Computed values

Q: What does HSE06 ΔSCF on r²SCAN+rVV10 geometries give for an N atom (in C8H25HfN4; bonded to H, 2 C and Hf; donating an H bond to O) of reacted Hf(NMe2)4 (turned into C8H25HfN4 (with H from the slab, on N and O)) on aminated monoclinic HfO2(001), with 3.8 bridging NH2 and 3.8 bridging OH per nm² (coverage 0.95 per nm²) (remark: not checked against measurements; the surface is metastable, as it has a lower form; other products may be lower)?
A: The ΔEB(N 1s) vs. N bonded to 2 C and 1 Hf in Hf(NMe2)4(g) is 1.02 eV.

Task: estimate the PBEsol ΔSCF on r²SCAN+rVV10 geometries result for an N atom (in H3N2; bonded to 2 H and N, and to Al of the surface; donating an H bond to N) of the adsorbed product of the step N2H4 → NHNH2* + H* (N2H4 dissociates at a bond to H) on bare AlN(10-10) surface (adsorption density 1.08 nm⁻²) (remark: not checked against measurements; the product may have lower forms).
Answer: ΔEB(N 1s) relative to N coordinated by 2 H and one N in N2H4 gas -0.22 eV